First-principles data

Task: estimate the DFT (PBEsol) result for Sc(i) in ScAl [Pm-3m] (having pushed one Al off its site) (remark: may depend on the cell's size; it's magnetic in only some functionals).
Answer: m_loc(Sc defect), sign relative to the total moment of the cell 0.00 μB